| Compound | Symmetry | System | Method | Remark | E_f [eV] |
|---|---|---|---|---|---|
| CoPtNiSi6 | P3m1, trigonal | neutral Pt vacancy, 36-atom cell, from the pure elements | DFT-r2SCAN | doubtful | 3.24 |
| ordered Mg0.75Zn0.25La | P4/mmm, tetragonal | neutral La vacancy (14-fold site), 32-atom cell, from the pure elements | PET-OMat-S (machine-learned potential) | - | 1.72 |
| ordered La3AsSe0.5S1.5 | C2/m, monoclinic | neutral La vacancy (next to 2 As, 3 S and 1 Se), 36-atom cell, from the pure elements | WC | doubtful: it includes the strain energy of another functional's geometry | 3.61 |
| BaN3Cl | P21/m, monoclinic | neutral N-on-Cl antisite, 30-atom cell, from the pure elements | SevenNet-0 (machine-learned potential) | - | 6.39 |
| BaCuO2 | P4/mmm, tetragonal | neutral Ba vacancy, 32-atom cell, from the pure elements | DFT (LDA) | doubtful: it includes the strain energy of another functional's geometry | 8.20 |
| Ag6TeO8 | R-3, rhombohedral | neutral Ag vacancy, 30-atom cell, from the pure elements | PET-OMAD-S (machine-learned potential) | - | 0.17 |
| BaOs4Sb12 | Im-3, cubic | neutral Os vacancy, 34-atom cell, from the pure elements | DFT-r2SCAN | - | 1.14 |
| Ba2IrO4 | I4/mmm, tetragonal | neutral Ir vacancy, 35-atom cell, from the pure elements | vdW-DF-cx | doubtful: it includes the strain energy of another functional's geometry | 0.59 |